Compound	Symmetry	System	Functional	Remark	Result	lab value
SnSi3	P-3m1	-	HSEsol	-	calculated largest eigenvalue gap in the neighborhood of the Fermi level 0.412 eV; calculated energy separation between the highest filled and lowest empty states 0.412 eV	-
BiSb3Te6	-	sheet	PW91	-	E_vac − E_CBM 4.4 eV	-
monoclinic AuGaGeSe2Te2	C2, #5	-	PBE+D3(BJ)	-	calculated band-gap energy 0.3 eV	-
orthorhombic AlGaSb2 (010) surface	Pmc21, #26	7.5 Å thick	GGA-PBE	-	E_vac − E_CBM 3.8 eV	-
rhombohedral C2TaV	R-3m, #166	substitutional molybdenum impurity at the tantalum site, 1/7 substitution	DFT-LDA	-	electronic DOS in a window of about ±0.4 eV centered on the Fermi energy 0.416 states/eV per atom	-
cubic IK (110) surface	Pm-3m, #221	12.3 Å thick	GGA-PBE	-	ionisation energy 5.0 eV	IK (Fm-3m): ionisation energy = 7.3 eV (photoemission threshold)
wurtzite HgS	P63mc	(11-20) surface, 10.4 Å film	GGA-PBEsol	doubtful: the cells may differ in a second way, such as a distortion that only some of them made, so their differences needn't come from the stated change	ionisation energy 5.4 eV	HgS (phase not stated): ionisation energy = 5.9 eV (photoelectric threshold)
Pt2Ge	P31m	Al substituting for Ge (site 2 of 2), 1 in 9	LAK	doubtful: it includes the strain energy of another functional's geometry	ΔE_sub -1.4 eV	-
alpha-quartz GeO2	P3221	(0001) surface, 5.7 Å film	r²SCAN	-	E_vac − E_CBM 5.8 eV	-
rhombohedral AgAl (10-10) surface	R-3m, #166	6.7 Å thick	WC	-	electronic DOS in a window of about ±0.2 eV centered on the Fermi energy 0.315 states/eV per atom	-
hexagonal MoNbSe4	P-6m2, #187	substitutional vanadium impurity at the molybdenum site, 1/4 substitution	optB88-vdW	doubtful: it includes the strain energy of another functional's geometry	ΔE_sub 0.0 eV	-
GaN	-	(001) film, about 8 Å thick, with titanium in place of the outermost gallium	RPBE	-	electronic DOS in a window of about ±0.2 eV centered on the Fermi energy 0.410 states/eV per atom	-